Computed values

Calculations on Ag2ZnSiTe4 (I-42m) with r2SCAN+rVV10 shifted to the HSE06 gap yield a refractive index at 589 nm (across c) of 2.98 and a refractive index at 589 nm (along c) of 3.60.

Calculations on Co2Rh5Ir3 (C2/m) with r2SCAN yield a states at the Fermi level per eV per atom of its element (Co 3d) of 1.24, a states at the Fermi level per eV per atom of its element (Rh 4d) of 1.07 and a states at the Fermi level per eV per atom of its element (Ir 5d) of 0.90.

Calculations on orthorhombic Ga1 N1 O2 Zn2 (Cmc2₁, No. 36) with r2SCAN shifted to the HSE06 gap yield a refractive index at 589 nm (along a) of 2.13, a refractive index at 589 nm (along b) of 2.14 and a refractive index at 589 nm (along c) of 2.16.

With r2SCAN, we obtain for orthorhombic Al2 Cu1 Ir1 (Cmme, No. 67) a resistivity times mean free path along worst axis of 128 ×10⁻¹⁶ Ω m².

With r2SCAN, we obtain for Rb4Ac3PuO8 (R-3m) an electron effective mass of 0.48 m_e.

Calculations on monoclinic Ho1 La1 Na2 Te4 (P2/m, No. 10) with HSE06 (remark: 4f levels left out) yield a calculated least direct gap of 1.89 eV, a calculated band gap with spin-orbit coupling of 1.62 eV and a calculated least direct gap with spin-orbit coupling of 1.62 eV.

Calculations on trigonal Cu1 K1 O8 Re2 (P-3, No. 147) with r2SCAN with spin–orbit coupling yield a r2SCAN gap with the coupling of 1.44 eV.

Calculations on cubic Au1 S4 Zr2 (Fd-3m, No. 227) with r2SCAN yield a nearest neighbours (Au–S) of 2.45 Å and a nearest neighbours (Zr–S) of 2.59 Å.

With r2SCAN, we obtain for TiMnRh2 (P4/mmm) a quadrupole coupling size (Mn) of 4.50 MHz, a highest NQR line (Mn) of 1.35 MHz, a field gradient Vzz (Rh) of -3.93 ×10²¹ V/m² and a field gradient's asymmetry (Rh) of 0.00.

Calculations on tetragonal As5 Br1 Ca8 (I-4, No. 82) with r2SCAN+rVV10 yield an energy above hull of 0.0 meV/atom, a cohesive energy of 3.98 eV/atom and a density of 3.62 g/cm³.

With r2SCAN, we obtain for Sr2Sn3O8 (P63mc) a mean Bader charge (Sr) of 1.64 e, a mean Bader charge (Sn) of 2.51 e and a mean Bader charge (O) of -1.35 e.

With r2SCAN, we obtain for tetragonal Ir2 Rh1 Ti1 (P4/mmm, No. 123) a nearest neighbours (Ir–Ir) of 2.72 Å and a nearest neighbours (Ti–Rh) of 2.72 Å.